1. NaInW2O8 (sodium indium tungstate) (P2), using the CuInW2O8 cell parameters: HSE06 calculated band gap 4.63 eV
2. MgBr2 (Cmcm), on the lattice of MgCl2: PBEsol calculated band gap 2.81 eV; vs measured: unstrained MgBr2 (P-3m1): band gap = 8.2 eV
3. monoclinic LaTaO4 (P21/c), +1.5% uniaxial strain along [100]: PBEsol calculated band gap 3.41 eV
4. luzonite Ga3AlAs4 (P-43m): PBE calculated band gap 0.46 eV; vs measured: Ga0.75Al0.25As (alloy, F-43m): band gap = 1.81 eV (film, 300 K, direct, reflectivity)
5. Nb1 S4 Sc1 (P2/m), +2.25% isotropic strain within the (100) plane: PBE+D3(BJ) calculated band gap 0.00 eV
6. Ni5Cu3Sn4 (P3m1): PBE calculated band gap 0.00 eV
7. C1 Hf1 N1 Ti1 (P4/mmm), ε_biax = -2.4% in the (100) plane, all other strains zero: PBE calculated band gap 0.00 eV
8. Sc2 Si1 Zn1 (P4/mmm): AM05 calculated band gap 0.00 eV